Q: What does DD-r2SCAN give for the vacancy–vacancy complex (v_Si–v_N) in β-Si₃N₄ (P6₃/m) (lowest-energy configuration for each charge state) (remark: not checked against measurements)?
A: The lowest principal value of the elastic dipole (positive if it expands the crystal) (charge -3, Fermi level at the valence band top) is -12.5 eV, the middle principal value of the elastic dipole (positive if it expands the crystal) (charge -3, Fermi level at the valence band top) is 0.4 eV and the highest principal value of the elastic dipole (positive if it expands the crystal) (charge -3, Fermi level at the valence band top) is 7.2 eV.

Task: estimate the B2GP-PLYP-D3(BJ)//ωB97X-D3(BJ) result for the SiH₂F + Cl channel of gas-phase SiH₂FCl dissociation (remark: not checked against measurements).
Answer: bond dissociation energy at 0 K 4.82 eV

Task: estimate the r2SCAN+rVV10 result for the reaction O-H* + Hf(OiPr)4 → O-Hf(OiPr)3* + iPrOH (first ligand exchange) on hydroxylated monoclinic HfO₂(1̄11) with 2.3 terminal and 2.3 bridging OH/nm² (1.31 nm² slab cell).
Answer: length of the new Hf-O bond in the product 1.92 Å

Task: estimate the RPBE result for Fe at the Cu position in θ-CuAl₂ (remark: not checked against measurements).
Answer: relaxation volume -3.5 Å³, local moment on the solute 0.0 μB, change in the total moment from the defect 0.0 μB, slope of the formation energy with tensile biaxial strain in the (001) plane 1 meV/% and slope of the formation energy with tensile strain under uniaxial stress along [100] 0 meV/%

Q: What does rev-vdW-DF2 give for the Si₃H₈ adsorbate on a Si/Ti-terminated (131) slab of C54-type TiSi₂ (bulk axes a < b < c) (remark: this method missed its lab check on binding energies)?
A: The harmonic free energy of adsorption at 10 Pa (200 °C) is -0.76 eV, the harmonic free energy of adsorption at 10 Pa (300 °C) is -0.44 eV and the harmonic free energy of adsorption at 10 Pa (400 °C) is -0.12 eV.

Q: What does r²SCAN give for an O atom (bonded to 1 In and 2 Ga; 2.76 Å from the defect) at an O vacancy holding one H (charge +1; as H on metal; the missing O was bonded to 1 In, 1 Ga and 2 Zn; nearest metals Ga at 1.9 Å, Zn at 2.3 Å, Zn at 2.4 Å, In at 2.5 Å and Zn at 3.2 Å) in amorphous InGaZnO4 (remark: not checked against measurements; a learned potential made the glass; without the cell's charged background, about 0.2 eV higher per unit of positive charge; with the core hole its sign may differ)?
A: The initial-state O 1s binding-energy shift (relative to its element's mean in the defect-free film) is 0.37 eV and the initial-state O 1s binding-energy shift (relative to the same atom without the defect) is -0.09 eV.

Q: What does r2SCAN ΔSCF on r2SCAN+rVV10 geometries give for a C atom (bonded to O and S, and to 2 Ru of the surface) of intact adsorbed COS on bare RuAl(110) surface (adsorbed at a surface density of 1.00 × 10¹⁴ per cm²) (remark: its lab check passed, but had no case like this; at best metastable, as a reacted form is lower)?
A: The core-level C 1s binding energy (from the Fermi level, calibrated to one measured line) is 285.40 eV.

Task: estimate the CCSD(T)//ωB97X-D3(BJ) result for dissociative electron ionisation of an isolated Rh(SiH₃)(CO)₂ molecule into Rh(SiH₃)(CO)⁺, neutral CO and 2 outgoing electrons (remark: not checked against measurements).
Answer: thermochemical threshold energy at 0 K 9.40 eV

Q: What does RPBE give for Mn at the coincidence interface of Ru(0001) with Si-terminated 3C-SiC(111) (one solute atom per 0.76 nm², matched at 4:3 surface cells, rotated by 30°, SiC strained by 1.4% and 1.4%) (remark: not checked against measurements; an idealized interface, with no sites tried inside the SiC)?
A: The segregation energy from a substitutional site in bulk Ru (negative if bound) (most stable site) is -0.32 eV.

Q: What does r2SCAN-D4//ωB97X-D3(BJ) give for the gas-phase dissociative ionization e⁻ + ZnMe(hmds) → ZnMe + hmds⁺ (rearranged) + 2 e⁻ (hmds: bis(trimethylsilyl)amido) (remark: not checked against measurements)?
A: The thermochemical threshold energy at 0 K is 9.65 eV.

Q: What does PBEsol give for yttrium-doped Ga₀.₇₅Sc₀.₂₅N, rocksalt phase, doping level 8.33% of cation sites (fully relaxed, single Ga₃₂Sc₁₂Y₄N₄₈ SQS) (remark: the same calculation in r2SCAN+rVV10 missed its lab check)?
A: The energy relative to the wurtzite phase is 363.9 meV per formula unit.

Task: estimate the r2SCAN-D4//ωB97X-D3(BJ) result for gaseous MoBr(CO)2⁺ (triplet, cation of: bromodicarbonylmolybdenum) (remark: the singlet is spin-contaminated, so the true gap is probably about twice this; a ground state's spin is unsure).
Answer: electronic energy of the singlet relative to the triplet 0.25 eV

Q: What does r2SCAN on PBEsol geometries give for a random distribution of carbon vacancies in WC (P6̄m2) (12% of C sites, equivalent to 5.9 per 100 total lattice sites)?
A: The density of states at the Fermi level is 0.28 states/(eV atom).

Q: What does HSE06-D3(BJ)//r2SCAN+rVV10 with a ωB97M-V cluster correction give for the etch step (*Si)2(*SiCl)SiCl + NH3(g) → (*Si)2(*SiCl)Si(NH2) + HCl(g) (NH3 replacing Cl) on Si(100)-(2×1):Cl with one Cl per dimer atom (periodic slab with a lateral area of 1.18 nm²) (remark: not checked against measurements)?
A: The adsorption energy before reaction (negative if bound) is -0.13 eV, the reaction energy (from the separated reactants to the separated products) is 0.38 eV, the reaction energy (from the separated reactants to the adsorbed products, before desorption) is 0.25 eV and the desorption energy of the gaseous product is 0.13 eV.

Q: What does scalar-relativistic r2SCAN give for an isolated Fe⁰–Te⁰ atom pair (lowest unrestricted SCF solution located)?
A: The expectation value of S² (1.3 Å apart) is 6.01, the expectation value of S² (1.4 Å apart) is 6.01, the expectation value of S² (1.5 Å apart) is 2.07, the expectation value of S² (1.6 Å apart) is 6.03, the expectation value of S² (1.8 Å apart) is 6.04 and the expectation value of S² (2 Å apart) is 6.05.

Task: estimate the r2SCAN-D4/SMD//B3LYP-D4 result for the hydrolytic cleavage of the Si–N bond in water, aided by H₃PO₄, at a Si(NH₂)-NH vertex of the otherwise H-capped Si₄(NH)₆ cage used to model silicon nitride (3 extra explicit H2O, [etchant] = 1 M, associative pathway) (remark: this method missed its lab check; the change with temperature is unreliable; ωB97M-V's Si-N barriers are far below those from measured etch rates).
Answer: log10 of the Eyring rate per bond in s⁻¹ (80 °C, 1 mol/L of etchant) 10.2 and log10 of the Eyring rate per bond in s⁻¹ (160 °C, 1 mol/L of etchant) 8.7

Q: What does B2GP-PLYP-D3(BJ)//ωB97X-D3(BJ) give for the gas-phase dissociative electron attachment e⁻ + WCp → W⁻ + Cp (remark: not checked against measurements; a ground state's spin is unsure; a structure keeps a stray imaginary mode)?
A: The thermochemical threshold energy at 0 K is 2.78 eV.

Q: What does r2SCAN+rVV10 give for a polar orthorhombic HfO₂(001) thin film (space group Pca2_1) with cobalt-terminated CoSi₂(001) top and bottom electrodes shorted together (8 cation planes thick, fluorite-type CoSi2 strained to fit the film, abrupt single-domain model, polarization counted from cubic fluorite, planes counted from the interface that the polarization points away from) (remark: not checked against measurements; the electrode is strained by up to 5.6%)?
A: The out-of-plane polar cation-anion offset in cation plane 2 is 0.34 Å, the out-of-plane polar cation-anion offset in cation plane 3 is 0.35 Å, the out-of-plane polar cation-anion offset in cation plane 4 is 0.35 Å, the out-of-plane polar cation-anion offset in cation plane 5 is 0.35 Å, the out-of-plane polar cation-anion offset in cation plane 6 is 0.36 Å and the out-of-plane polar cation-anion offset in cation plane 7 is 0.39 Å.

Q: What does ωB97X-V give for gaseous Ru(Me-amd)(SiH3)(CO)2 (Me-amd: N,N'-dimethylacetamidinate)?
A: The dipole moment is 4.24 D.

Task: estimate the r2SCAN-D4/SMD//B3LYP-D4 result for the aqueous cleavage of the Si-O bond of Si(CH2Cl)(OH)2-OSiH3 (a cluster model of a low-k film or a silane's monolayer) by acid hydrolysis with H3O⁺ (3 extra explicit H2O, [etchant] = 1 M, associative pathway) (remark: this method missed its lab check; in ωB97M-V/SMD it lies below a neighboring minimum, so is no barrier from that side; probably too high, as the hydronium must stay beside the bond).
Answer: Gibbs energy of the first transition state relative to the separated reactants (Si-O forms and H transfer, 25 °C) 82.7 kJ/mol

Task: estimate the PBEsol on r2SCAN geometries result for Ir interstitial in a-Hf₄₁Si₁₁N₄₈ (inserted into the largest voids, then relaxed, average over sites) (remark: the same calculation in r2SCAN missed its lab check; a learned potential made the glass; single hops understate the barrier to diffusion).
Answer: barrier of the easiest single hop 1.91 eV and solution energy at the easiest hop's saddle (against bulk Ir) 1.26 eV

Task: estimate the optB88-vdW//rev-vdW-DF2 result for the reaction CN* → C* + N* on Al-terminated Al3Ti(110) (remark: not checked against measurements).
Answer: reaction energy (each species adsorbed separately) -0.50 eV

Task: estimate the r2SCAN with HSE06 band edges + a hydrogenic model with r2SCAN's band mass result for Sb at the Zn position in ZnO (under the most favourable growth conditions for the dopant, Δμ_Sb = 0 eV and Δμ_Zn = -0.92 eV relative to the elemental phases) (remark: not checked against measurements).
Answer: formation energy with Fermi level at valence band top (charge 0) 1.87 eV

Task: estimate the rev-vdW-DF2 result for an ordered monolayer of the phosphonic acid C12H27O3P (R-PO(OH)2 → RPO3H* + ½ H2, R = dodecyl) on pristine Co(0001) (Γ = 3.17 molecules nm⁻², 1/cell) (remark: this kind of calculation missed its lab check).
Answer: monolayer thickness (from the uncoated surface's top atom to the molecules', not counting H) 11.4 Å